Task: estimate the r²SCAN-D4//ωB97X-D3(BJ) result for the gas-phase ion-pair formation e⁻ + iPr-amd → (CH3)2CHNCNCH(CH3)2⁺ + CH3⁻ + e⁻ (parent molecule: the neutral radical of the N,N'-diisopropylacetamidinato ligand) (remark: not checked against measurements).
Answer: thermodynamic energy threshold E_thr at 0 K 9.17 eV

Task: estimate the DFT (r2SCAN) result for an O atom (bonded to 2 In, 1 Ga and 1 Zn; 3.38 Å from the defect) at interstitial H (charge +1; as a hydroxyl; nearest metals In at 2.6 Å, In at 2.6 Å, In at 3.0 Å, Ga at 3.0 Å and Zn at 3.3 Å) in InGaZnO4 (amorphous, low density, 4.75 g/cm³) (remark: not checked against measurements; a learned potential made the glass; without the cell's charged background, about 0.2 eV higher per unit of positive charge; with the core hole its sign may differ).
Answer: O 1s BE shift (initial state only) vs. mean O BE of the defect-free film 0.16 eV and defect-induced initial-state shift in the O 1s binding energy of the same atom 0.41 eV

Q: What does transition-state theory on rev-vdW-DF2//r²SCAN+rVV10 give for the reaction [C4H7O]* + Hf(MeCp)2Me(OMe) → Me* + [C4H7O]Hf(MeCp)2(OMe)* (Hf(MeCp)2Me(OMe) = methoxo(methyl)bis(methylcyclopentadienyl)hafnium) at a full inhibitor layer of butanal (bound by butanal → C4H7O* + ½ H2; 3.8 per nm²), less one molecule per cell, on Ru (0001), bare (surface cell area 1.57 nm², p = 10 Pa) (remark: not checked against measurements; an unconfirmed saddle; with estimated vibrations)?
A: The Arrhenius Ea of the reaction from the adsorbed state at 250 °C is 0.64 eV, the log10(k/s⁻¹) from the adsorbed state at 250 °C is 4.3, the decadic logarithm of the reverse reaction rate constant, k in s⁻¹, at 250 °C is 0.9 and the log10 of the site-normalized forward reaction rate in s⁻¹ at 250 °C, treating the reaction as irreversible is -2.6.

Task: estimate the LAK on r²SCAN geometries result for interstitial H (charge 0; as H on metal; nearest metals Zn at 1.7 Å, In at 2.7 Å, In at 2.9 Å, Zn at 2.9 Å and In at 3.5 Å) in a-InGaZnO (In:Ga:Zn = 5:1:3) (remark: not checked against measurements; a learned potential made the glass; the structure isn't a minimum in HSE06; this form is never the stable one in HSE06).
Answer: overall ESR hyperfine broadening from In, Ga and H nuclei (standard deviation σ) 20.4 mT, root-mean-square width of the entire electron spin resonance spectrum arising from indium, gallium and hydrogen hyperfine interactions (neglecting the nucleus that broadens it most) 10.1 mT and spin participation number divided by the number of atoms in the cell (N ≈ 170) 0.034

Q: What does r²SCAN on r²SCAN+rVV10 geometries give for a surface Ir atom (bonded to 9 Ir, and to Ta of the adsorbate; 0.1 Å above the adsorbate-free surface's top heavy atom) beside the adsorbed product of the step TaCl5 → TaCl4* + Cl* on bare (111)-oriented iridium surface (surface coverage 0.98 nm⁻²) (remark: the product may have lower forms)?
A: The Ir Bader charge (ground state) is -0.38 e and the q_Bader(Ir) with the core hole (hole charge included) is -0.50 e.

Q: What does rev-vdW-DF2 give for the reaction Al(CH3CH(CH2)CH3)3Cl* + Cu* → Al(CH3CH(CH2)CH3)2Cl* + Cu(CH3CH(CH2)CH3)* on Al-terminated θ-CuAl2(001) (remark: the saddle is only one stage's, and another may be higher; DFT didn't follow the whole path; the saddle is mainly another motion than the bond's breaking)?
A: The dTS(Al-C), breaking bond is 2.58 Å, the carbon-copper distance in the activated complex (bond being formed) is 1.97 Å, the magnitude of the imaginary vibrational wavenumber at the saddle point, slab kept rigid is 60 1/cm, the net Bader charge of the adsorbate at the transition state is -1.07 e and the ZPE correction to Ea,fwd is 0.01 eV.

Task: estimate the DFT (r2SCAN) result for an O atom (bonded to 1 In, 1 Ga and 1 Zn at 1.84 to 2.05 Å) in a-InGaZnO (In:Ga:Zn = 1:3:6) (defect-free quenched configuration #2) (remark: such values missed their lab check; a learned potential made the glass).
Answer: C_Q(¹⁷O) 5.47 MHz and electric field gradient asymmetry parameter 0.44

Task: estimate the r²SCAN ΔSCF result for an O atom (neighbours Ga at 1.82 Å (which has 4 O), Zn at 1.97 Å (3 O), Zn at 1.98 Å (4 O); 2.76 Å from the defect) at interstitial H (charge -1; as H on metal; nearest metals Zn at 1.7 Å, Zn at 1.9 Å, Ga at 2.4 Å, Ga at 3.2 Å and Zn at 3.3 Å) in non-crystalline Ga-Zn oxide of metal composition Ga:Zn = 1:1 (remark: not checked against measurements; a learned potential made the glass; usually not the lowest form at this charge; without the cell's charged background, about 0.2 eV higher per unit of positive charge).
Answer: O 1s core-level shift (CLS) from the mean O binding energy in the pristine film -0.57 eV

Task: estimate the ωB97M-V//ωB97X-D3(BJ) result for e⁻ + C2N2 → [CN]⁻ + CN (DEA, gas phase) (parent molecule: cyanogen) (remark: not checked against measurements).
Answer: thermodynamic energy threshold E_thr at 0 K 2.18 eV

Q: What does LAK on r²SCAN geometries give for an O atom (bonded to 2 In and 2 Zn; 2.74 Å from the defect) at an O vacancy (charge +2; the missing O was bonded to 2 In and 2 Zn; nearest metals Zn at 2.3 Å, In at 2.4 Å, Zn at 2.5 Å, In at 2.6 Å and Zn at 3.0 Å) in a-InGaZnO (In:Ga:Zn = 5:1:6) (remark: such values missed their lab check; a learned potential made the glass; the sign means little, as η is near 1)?
A: The C_Q(¹⁷O) is -1.77 MHz.

Task: estimate the B2GP-PLYP-D3(BJ)//ωB97X-D3(BJ) result for the gas-phase dissociative electron attachment e⁻ + Cp → C5H4⁻ (SMILES [C]1C=CC=C1) + H (parent molecule: cyclopentadienyl radical) (remark: not checked against measurements).
Answer: thermodynamic energy threshold E_thr at 0 K 3.01 eV

Task: estimate the ωB97M-V/SMD//B3LYP-D4 result for the SiH3-H + HO2⁻ reaction (Si–H oxidation in water) (microsolvated by 3 additional H2O, c(etchant) = 1 mol/L, oxidation in multiple steps) (remark: this method missed its lab check).
Answer: Gibbs free energy barrier at 25 °C (largest rise from the reactants or any preceding minimum) 82.4 kJ/mol, log10(k_Eyring/s⁻¹) per bond at 25 °C with 1 mol/L etchant -1.6 and decimal logarithm of the second-order Eyring rate coefficient per bond in dm³ mol⁻¹ s⁻¹ at 25 °C and infinite dilution -1.6

Q: What does r²SCAN+rVV10 give for a single P adatom on Mo(110) (remark: not checked against measurements)?
A: The Ead, free-atom reference (negative for exothermic adsorption) is -6.004 eV.

Q: What does DFT (r2SCAN) give for O_i near the a-HfO2/a-InGaZn4O7 interface (on the a-HfO2 side, 1.2 Å from interface 1, bonds: 2 O at charge +2, 2 Hf and 1 Zn at charge -2) (remark: one site in one model; the defect moves or rebonds away from this site; the same calculation in HSE06 missed its lab check)?
A: The Hubbard U of the defect level, U_eff, with q = 0 as the middle charge state is 1.30 eV.

Task: estimate the r²SCAN+rVV10 result for the reaction O-H* + SiH(NMe2)3 → O-SiH(NMe2)2* + HNMe2 (first ligand exchange) on OH-covered a-SiO2 with 4.1 OH nm⁻² (in-plane supercell area 1.45 nm²) (remark: one patch of a glass that a learned potential made).
Answer: ΔE_ZPE of adsorption, prior to reaction 0.04 eV and zero-point vibrational energy (ZPVE) correction to the reaction energy between separated reactants and separated products -0.02 eV

Task: estimate the BEEF-vdW on rescaled rev-vdW-DF2 geometries result for O in place of one Si atom 4.2 Å below the Si-terminated MnP-type RhSi(011) surface (axes b < a < c, O relaxes off the site) (remark: the same calculation in rev-vdW-DF2 missed its lab check on pure metals).
Answer: substitution energy ΔE_sub (O reservoir: H2O gas minus H2, Si reservoir: solid Si) 3.72 eV

Q: What does LAK on r²SCAN geometries give for an O atom (bonded to 4 Zn; 3.58 Å from the defect) at interstitial H (charge -1; as a hydroxyl; nearest metals Ga at 2.4 Å, Zn at 2.5 Å, Zn at 2.5 Å, Zn at 2.6 Å and Zn at 3.0 Å) in non-crystalline Ga-Zn oxide of metal composition Ga:Zn = 1:5 (remark: such values missed their lab check; a learned potential made the glass; it may ionize in a larger cell; metals trap two of the electrons, and in HSE06 such forms are almost never as stable as charge +1; includes a lasting rearrangement of the glass)?
A: The C_Q(¹⁷O) is 1.64 MHz.

Q: What does DFT (LDA) give for wurtzite AlN with Ca on 16.7% of the cation sites and Ti on 16.7% of the cation sites ((0001) film at 0% biaxial strain, one quasi-random Al32Ca8Ti8N48 cell, single domain) (remark: not checked against measurements)?
A: The piezoelectric coefficient e33 is 1.75 C/m², the piezoelectric coefficient e31 is -0.64 C/m², the piezoelectric coefficient e15 is -0.33 C/m² and the e31,f piezoelectric coefficient of a substrate-clamped film is -1.56 C/m².

Q: What does hybrid DFT (HSE06) give for Ge_La in hexagonal La2O3 (ground-state structure at each charge state q) (remark: not checked against measurements)?
A: The (-1/-3) charge transition level above the VBM is 4.55 eV, the pressure coefficient of the (-1/-3) transition level relative to the valence band maximum is 35 meV/GPa and the pressure coefficient of the (-1/-3) transition level relative to the conduction band, as depth below the CBM is -30 meV/GPa.

Task: estimate the PBEsol on r²SCAN+rVV10 geometries result for rock-salt-structured MgO with Mg-site Be substitution (2 in 16 f.u.) (one quasi-random cell, (001) film clamped to the lattice of TiN, space group P1, pseudocubic axes a ≤ b) (remark: not checked against measurements).
Answer: mean Z*aa(Be) 1.90 e, site-averaged b-axis Born effective charge of beryllium 1.93 e, mean Z*cc(Be) 1.92 e, mean Z*aa(Mg) 1.98 e, site-averaged b-axis Born effective charge of magnesium 1.98 e and mean Z*cc(Mg) 1.96 e

Task: estimate the scalar-relativistic ωB97M-V result for a single gas-phase pair of neutral Se and La atoms (lowest electronic state found, relative to the separated-atom limit) (remark: not checked against measurements).
Answer: two-body interaction energy at 1.3 Å separation 70.28 eV, two-body interaction energy at 1.4 Å separation 47.16 eV, two-body interaction energy at 1.5 Å separation 30.68 eV, two-body interaction energy at 1.6 Å separation 19.07 eV, two-body interaction energy at 1.8 Å separation 5.378 eV and two-body interaction energy at 2 Å separation -1.157 eV

Q: What does HSE06 (partly with r²SCAN force constants) + T-matrix and Boltzmann transport give for Hf_C in 4H-SiC (4H crystal, +2 charged defects at 1E20 cm^-3, Hf relaxes away from the C h-site, interstitial-like with an adjacent vacancy, no scattering by free electrons or holes, at 300 K within the RTA) (remark: the same calculation in r2SCAN missed its lab check on dopants that give free carriers; the defect's scattering is probably a little low; from a small supercell, whose images affect the defect strongly)?
A: The upper cutoff frequency for 50% of the cumulative phonon thermal conductivity is 2.1 THz and the phonon mean free path at 50% cumulative thermal conductivity is 1300 nm.

Task: estimate the r²SCAN+rVV10//rev-vdW-DF2 result for Cl atom transfer from adsorbed NbCl4 to the Si-terminated NbSi2(10-12) surface, leaving NbCl3* (remark: this method puts whole depositions too far uphill; the surface itself rearranges).
Answer: reaction energy for separately adsorbed reactants and products -0.98 eV

Q: What does r²SCAN+SOC give for NaTl-type LiGa (r2SCAN-relaxed structure)?
A: The mean Fermi velocity vF is 6.70 ×10⁵ m/s.

Task: estimate the dielectric-dependent range-separated hybrid r²SCAN result for an interstitial tungsten atom inside an isolated WSe2 monolayer (2H polytype) with both in-plane lattice constants expanded by 4% (remark: the same atoms are lower as another defect; such values missed their lab check).
Answer: acceptor ionization energy (0/-1) 1.77 eV, (0/-1) charge transition level below the CBM 0.18 eV and vacuum-referenced (0/-1) charge transition level -4.08 eV

Task: estimate the RPBE on r²SCAN geometries result for Ta_W in WSi2 (space group I4/mmm, No. 139) (element-rich limits at μi = μi(pure element) or where a vacancy formation energy reaches zero, other compounds neglected) (remark: not checked against measurements; may not be converged with the cell's size).
Answer: Ta impurity formation energy in the W-rich limit, referenced to bulk Ta -0.25 eV and Ta impurity formation energy in the Si-rich limit, referenced to bulk Ta -1.16 eV

Q: What does DFT (PBEsol) give for Mo_Al in Al3Sc (space group Pm-3m, No. 221) (remark: not checked against measurements)?
A: The E_f − E_f,min for Mo sites, Al-rich limit bounded by zero native defect formation energy is 1.76 eV, the E_f − E_f,min for Mo sites, Sc-rich limit bounded by zero native defect formation energy is 0.00 eV and the formation energy relative to the most stable Mo site, at the midpoint of the chemical potential range is 0.07 eV.

Task: estimate the r²SCAN + T-matrix and Boltzmann transport result for In_Be in α-BeO (charge state +1, free-carrier scattering neglected, defect concentration 1 × 10²⁰ cm⁻³, directionally averaged) (remark: this method missed its lab check on dopants that give free carriers; the defect's scattering is probably a little low).
Answer: decrease in the lattice contribution to the thermal conductivity at 300 K 59 % and extra thermal resistivity at T = 300 K 4.1 m K/kW

Task: estimate the dielectric-dependent range-separated hybrid r²SCAN result for substitutional defect Cl_Te in an unsupported 2H-WTe2 sheet one monolayer thick (remark: depends on the cell's size; such values missed their lab check).
Answer: (+1/0) charge transition level above the VBM 1.22 eV, donor ionization energy (+1/0) 0.69 eV, vacuum-referenced (+1/0) charge transition level -3.99 eV, acceptor ionization energy (0/-1) 1.45 eV, (0/-1) charge transition level below the CBM 0.45 eV and vacuum-referenced (0/-1) charge transition level -3.75 eV

Task: estimate the rev-vdW-DF2//r²SCAN+rVV10 result for the reaction O-[C6H11]* + Ru(EtCp)2 → O-Ru(EtCp)* + [C6H11]EtCp (Ru(EtCp)2 = bis(ethylcyclopentadienyl)ruthenium) at a full inhibitor layer of 3-hexyne (bound by hexyne + H* → C6H11*; 2.5 per nm²) on amorphous HfO2 film surface with an areal OH density of 6.7/nm² (in-plane cell area 1.19 nm²) (remark: not checked against measurements; one patch of a glass that a learned potential made).
Answer: adsorbed-product state energy with respect to the isolated reactants 1.53 eV

Task: estimate the hybrid DFT (HSE06) result for interstitial H in amorphous In-Zn oxide (In:Zn = 1:5) (150-atom sample no. 1) (remark: a learned potential made the glass; the activation energy is too high, to judge by measurements).
Answer: long-range Em from the lowest-energy site in the +1 charge state 1.33 eV

Task: estimate the r²SCAN with semicore states result for a Zn atom (bonded to 4 O at 1.86 to 2.06 Å) in amorphous In-Ga-Zn oxide (In:Ga:Zn = 1:1:2) (defect-free, quenched sample 6) (remark: such values missed their lab check; a learned potential made the glass).
Answer: ⁶⁷Zn NMR quadrupolar coupling parameter C_Q -27.3 MHz